At the r2SCAN level, nickel at a coherent Σ3 (111)[1-10] twin boundary in face-centered cubic aluminum (areal solute density 1.21 atoms/nm²) (remark: this method missed its lab check; the solute's site lies off the boundary plane) shows a segregation energy from its most stable site in bulk Al (negative if bound) (most stable site) of 0.00 eV.